Simulation summary

c-boron nitride, (H(i) + V(B)) complex, charge +1, spin 3/2, about C3v symmetry, nucleus: B with 4 N at 1.55 to 1.56 Å, 3.12 Å from the atom with the most spin, mean of 3 alike by r2SCAN on HSE06 geometries (remark: a state with opposed spins is lower; not HSE06's ground state) => ¹¹B nuclear quadrupole coupling eQV_zz/h 0.21 MHz, integrated spin magnetization in the atom's Voronoi volume 0.001 electrons
initially bare amorphous HfO2, then modified (O replaced by 2 F: 10.0 per nm²), recoil ejection of HfF from the surface, kick along the outward normal to the group HfF as a whole with ligands that it shared with its neighbours, which has 3 Hf-O, 2 Hf-F and 1 F-Hf bonds to the surface and whose Hf lies 3.39 Å below the highest atom, 1.19 nm² cell at 0 K by HSE06 on r2SCAN geometries (remark: not checked against measurements; a learned potential made the glass) => rigid separation energy of neutral HfF from the surface (no atoms relaxed) 20.40 eV
indium monophosphide, (H(i) + Mg(In)) complex, charge 0, C3v symmetry, local vibrational mode: the 6th highest of 8, 2-fold degenerate, in a phonon gap by r²SCAN (remark: its lab check passed, but had no case like this; the cell may be too small) => ω_harm 272 1/cm
tellurantimony (diantimony tritelluride), point defect Re(Sb), with the pure elements as reservoirs by r2SCAN+rVV10 with HSE06 band edges (remark: an unsure finite-size correction; a lower state may be missing; not checked against measurements) => formation energy with the Fermi level at midgap 1.70 eV, preferred defect charge q with the electron chemical potential at mid-gap 1 e
the reaction Hf(NH3)CpCl3* → Hf(NH3)CpCl2* + Cl* on Hf/N-terminated HfN(100) by harmonic transition-state theory on RPBE//rev-vdW-DF2 (remark: an adsorbate's ring lies on the surface, and has nearly left its metal) => base-10 logarithm of the forward reaction rate constant in s⁻¹ at 200 °C 5.7, base-10 logarithm of the forward reaction rate constant in s⁻¹ at 300 °C 6.8, base-10 logarithm of the forward reaction rate constant in s⁻¹ at 400 °C 7.6
4H-carborundum [P6_3mc], (Mg(Si) + C(Si)) complex, 4H polytype, charge 0, spin 1, on the hexagonal site of Si and the quasi-cubic site of Si, about C1 symmetry, nucleus: C with 3 C at 1.42 to 1.56 Å, part of the defect, 2.72 Å from the atom with the most spin by HSE (remark: the ground state is unsure) => smallest-magnitude principal value of the ¹³C hyperfine tensor 0.05 MHz, ¹³C hyperfine principal value A2 (intermediate in magnitude) 3.96 MHz, largest-magnitude principal value of the ¹³C hyperfine tensor 4.41 MHz, core-polarization contribution to the ¹³C isotropic hyperfine coupling constant 2.39 MHz
SiClN(CH3)2* → N(CH3)2* + SiCl* on Si-terminated Mo5Si3(110) by rev-vdW-DF2 (remark: not checked against measurements) => energy change of the surface reaction, each species adsorbed on its own -0.33 eV
HfZrO4 [Pc], W on Hf's site next to a vacancy of O, polar orthorhombic phase, Hf and Zr in alternate (001) planes, charge +1, spin 1/2, on the O site with 2 Hf and 2 Zr at a mean 2.19 Å, about C1 symmetry, nucleus: Zr with 6 O at 2.06 to 2.23 Å, 3.41 Å from the atom with the most spin by DD-PBE0 on HSE06 geometries (remark: hardly checked against measurements for such a metal; the isotropic part lacks core polarization) => anisotropic component (A∥ − A_iso)/2 of the ⁹¹Zr hyperfine tensor 1.68 MHz
tungsten monocarbide [P-6m2], freestanding 0.71-nm-thick (0001)-oriented thin film, 5 atomic layers, both faces W-terminated, with 6.8 F atoms/nm² adsorbed in an ordered layer on the top face, 300 K, current along [1-100] by PBEsol on rescaled r2SCAN geometries (remark: not checked against measurements) => Sharvin conductance per unit width with EF shifted by -0.2 eV 4.78 G₀/nm, Sharvin conductance per unit width with EF shifted by -0.1 eV 5.19 G₀/nm, Sharvin conductance per unit width with EF shifted by +0.1 eV 5.80 G₀/nm, Sharvin conductance per unit width with EF shifted by +0.2 eV 5.04 G₀/nm
magnesium-doped ZrO2 in the polar Pca2_1 phase, Mg on 6.25% of cation sites with compensating V_O on 3.12% of O sites, clamped to the polar phase's (111) plane at 0% biaxial strain, in its own lowest orientation, one quasi-random Zr30Mg2O62 cell by r2SCAN+rVV10 => average Bader charge of Mg 1.77 e, average Bader charge of Zr 2.68 e, average Bader charge of O -1.35 e
the reaction AlH(CH2CHCH2)* → AlH* + CH2CHCH2* on Al-terminated NiAl(100) by r2SCAN+rVV10//rev-vdW-DF2 (remark: the same calculation in rev-vdW-DF2 missed its lab check; no saddle, as the path falls straight to the products) => energy barrier of the proposed pathway from the adsorbed reactant 0.00 eV
step HCHO* → HCO* + H* on p-cymene-precovered Ru(0001) (0.6 p-cymene/nm²), 1.59 nm² cell, cymene: p-cymene by optB88-vdW//rev-vdW-DF2 (remark: the same calculation in rev-vdW-DF2 missed its lab check on clean surfaces' barriers; the clean surface's cell may differ in width) => transition-state destabilization relative to the clean surface, both energies referenced to the gas (positive = less stable) -0.09 eV
amorphous In2O3, In atom (bonded to 6 O at 2.07 to 2.43 Å), defect-free, quenched sample 6 by r²SCAN (remark: such values missed their lab check, which had only other elements; a learned potential made the glass) => QCC C_Q for In-115 -346 MHz, η (EFG) 0.40
NH2/NH-terminated β-Si3N4(10-10) with 4.5 NH2 nm⁻² and 4.5 NH nm⁻², C atom (bonded to 3 H and N; one of 8 alike) of intact adsorbed Hf(NMe2)4, coverage 0.76 per nm² by r2SCAN on r2SCAN+rVV10 geometries => ground-state QTAIM charge of C 0.37 e, Bader charge on core-ionised C, counting the hole's positive charge -0.76 e, gain in QTAIM electron population of the adsorbate due to the core hole (exaggerates the charge transfer) 0.09, initial-state ΔBE(C 1s) range across like atoms (max − min) 0.58 eV
W(110)-(2×1)-O (θ = 1/2, 3-fold hollow sites), surface W atom (bonded to 2 O and 10 W, and to In of the adsorbate; 1.2 Å below the adsorbate-free surface's top heavy atom) beside the adsorbed product of the step InMe3 → InMe2* + Me*, coverage 0.88 per nm² by r2SCAN ΔSCF on r2SCAN+rVV10 geometries (remark: its lab check passed, but had no case like this; the product may have lower forms) => W 4f7/2 BE (vs. EF, one-point calibration to experiment) 31.71 eV, W 4f7/2 binding energy shift relative to the substrate peak 0.32 eV, initial-state part of BE(W 4f7/2) − BE(substrate W 4f7/2) 0.41 eV, W 4f7/2 final-state shift vs. the substrate line -0.09 eV
Hf-site Zn near the a-HfO2/a-InGaZnO4 interface, 0.5 Å into the amorphous HfO2 from interface 2, at a site bonded to 8 O by HSE (remark: one site in one model; involves a charge at which the stack's own anions bond to each other; not converged with the cell's size; this method missed its lab check; includes rebonding) => ΔQ between the relaxed geometries of charge states 0 and -2 18.1 amu^½ Å